Ca4Al6O12Te (space group No. 217) by EOM-CCSD → mean photon energy of the F-centre absorption band by equation-of-motion CCSD 2.62 eV, position of the lowest-energy component of the F-center band from equation-of-motion CCSD 2.62 eV, EOM-CCSD splitting of the F-centre absorption band 0.00 eV
zincblende lithium fluoride by EOM-CCSD → mean photon energy of the F-centre absorption band by equation-of-motion CCSD 4.72 eV, position of the lowest-energy component of the F-center band from equation-of-motion CCSD 4.72 eV, EOM-CCSD splitting of the F-centre absorption band 0.00 eV
matlockite-type barium fluoride bromide by EOM-CCSD → mean photon energy of the F-centre absorption band by equation-of-motion CCSD 3.02 eV, position of the lowest-energy component of the F-center band from equation-of-motion CCSD 2.88 eV, EOM-CCSD splitting of the F-centre absorption band 0.40 eV
K4MgBr6 (space group No. 167) by EOM-CCSD → mean photon energy of the F-centre absorption band by equation-of-motion CCSD 2.89 eV, position of the lowest-energy component of the F-center band from equation-of-motion CCSD 2.517 eV, EOM-CCSD splitting of the F-centre absorption band 0.68 eV
Rb2CaF4 (space group No. 139) by EOM-CCSD → mean photon energy of the F-centre absorption band by equation-of-motion CCSD 3.26 eV, position of the lowest-energy component of the F-center band from equation-of-motion CCSD 2.99 eV, EOM-CCSD splitting of the F-centre absorption band 0.81 eV